Calculated properties

Calculations on Sr(001) on MgF2(110) (rutile structure) with r2SCAN+rVV10 yield an interface distance d<sub>int</sub> of 2.22 angstrom.
With HSE06 + SOC, we obtain for the GaAs<sub>0.3125</sub>P<sub>0.6875</sub>/In<sub>0.375</sub>Al<sub>0.625</sub>As<sub>0.4375</sub>P<sub>0.5625</sub> heterojunction on a (001) GaAs substrate a ΔE<sub>c</sub> (In<sub>0.375</sub>Al<sub>0.625</sub>As<sub>0.4375</sub>P<sub>0.5625</sub> relative to GaAs<sub>0.3125</sub>P<sub>0.6875</sub>) of -0.007 eV, a ΔE<sub>v</sub> (GaAs<sub>0.3125</sub>P<sub>0.6875</sub> relative to In<sub>0.375</sub>Al<sub>0.625</sub>As<sub>0.4375</sub>P<sub>0.5625</sub>) of 0.350 eV, a theoretical E<sub>g</sub>(GaAs<sub>0.3125</sub>P<sub>0.6875</sub>) of 1.656 eV and a theoretical E<sub>g</sub>(In<sub>0.375</sub>Al<sub>0.625</sub>As<sub>0.4375</sub>P<sub>0.5625</sub>) of 1.999 eV.
Calculations on orthorhombic Si<sub>2</sub>CN<sub>4</sub>(100)/monoclinic HgCdO<sub>2</sub>(11-1) with r2SCAN+rVV10 yield a work of separation of 1.45 J m-2, a smallest cross-interface atomic separation of 1.69 angstrom and an interfacial dipole energy of 1.80 eV.
With r2SCAN+rVV10, we obtain for trigonal TiSe<sub>2</sub>(0001)/cubic LaPt<sub>2</sub>(111) a smallest cross-interface atomic separation of 2.44 angstrom and a work function difference (TiSe<sub>2</sub> minus LaPt<sub>2</sub>) of 1.70 eV.
With DFT-r2SCAN, we obtain for MgB<sub>2</sub> in contact with 6H-SiC(000-1) an areal energy density of the interface of 0.96 J m-2.
Calculations on an a-SiO<sub>0.44</sub>N<sub>1.04</sub>/3C-SiC gate stack with r2SCAN with hybrid band edges (remark: a learned potential made the glass; this method failed its lab check) yield a CBO (SiO0.44N1.04 relative to 3C-SiC) of 3.211 eV and a VBO (barrier for holes) of 0.356 eV.
With r2SCAN+rVV10 with HSE06 band edges, we obtain for 1L-SnS in contact with IrO<sub>2</sub>(110) (remark: the sheet didn't stay whole; this method failed a lab check: a barrier's change between two contacts, against spectra) an electron barrier height of 1.096 eV and a hole barrier height of 1.041 eV.
Calculations on orthorhombic Bi<sub>2</sub>S<sub>3</sub>(100)/tetragonal BaSrTi<sub>2</sub>O<sub>6</sub>(100) [perovskite (110)] with r2SCAN+rVV10 yield a work of separation of 0.11 J m-2, a smallest cross-interface atomic separation of 1.62 angstrom and an interfacial dipole energy of 0.30 eV.